Calculated properties

ZnMn2O6 [P-31m], neutral oxygen vacancy defect (Vac(O)), 27-atom supercell
functional: HSE06
density of states within about 0.4 eV of the Fermi level: 0.122 states/eV per atom
spin polarisation near the Fermi level: 99.74 %
net spin moment of the cell: 14 μB
largest spin moment on one atom: 2.647 μB

Cr3Ti3Si2 [R32]
functional: WC
remark: doubtful: it includes the strain energy of another functional's geometry
energy of mixing from Ti3Si and Cr3Si in the Pm-3n structure: 36.10 meV/atom

TiHfGe2O8 [Pm], sulfur dopant on an oxygen site (S(O)) (site 7 of 8), sublattice concentration 1/32
functional: SevenNet-0 (machine-learned potential)
remark: doubtful: the cells may differ in a second way, such as a distortion that only some of them made, so their differences needn't come from the stated change
substitution energy: 3.18 eV

La2Ca3 [R-3m], neutral lanthanum vacancy defect (Vac(La)), 35-atom supercell
functional: TM
density of states within about 0.4 eV of the Fermi level: 1.397 states/eV per atom

NiV2O6 [Amm2], Ti substituting for V (7-fold site), 1 in 8
functional: PBEsol
lattice constant a: 5.170 Å
lattice constant b: 5.278 Å
lattice constant c: 9.144 Å
mean distance from the doped site to its nearest neighbour: 1.624 Å
change in volume per atom: -0.933 %

ZrHfBa2F12 [C222]
functional: PBEsol
volume: 14.8 Å³ per atom

epsilon-InSe [P-6m2], V substituting for Se (site 1 of 2), 1 in 16
functional: r²SCAN+rVV10
calculated gap between filled and empty levels: 0.000 eV

Au8Pd4Ca [C2/m], neutral oxygen in an interstitial position (O(i)), pure-element reservoirs, 26-atom supercell
functional: MACE-MPA-0 (machine-learned potential)
formation energy: -0.34 eV

LaAg2Al2 [I4/mmm]
functional: HSE12s
calculated band gap: 0.00 eV

Zr2C [R-3m], (11-20) surface, 8.3 Å film
functional: HSE06
work function: 3.00 eV

In5N2PAs2 [R3m]
functional: PET-OMAD-S (machine-learned potential)
formation energy: 0.06 eV per atom

In3AlN2As2 [Cm], (010) surface, 5.5 Å film
functional: HSE06
calculated smallest direct gap: 1.156 eV

Na2Ge3P3 [P-1], barium dopant on a sodium site (Ba(Na)) (12-fold site), sublattice concentration 1/8
functional: r2SCAN
substitution energy: -0.35 eV

GaAl3As2Sb2 [P3m1]
functional: vdW-DF3-opt2
calculated gap between filled and empty levels: 0.000 eV

MgCd2Zn2S5 [Cm], (010) surface, 7.9 Å film
functional: PBEsol
surface energy: 0.48 J/m²

HfPtAl [P-62m]
functional: PBEsol+SOC
formation energy: -1.03 eV per atom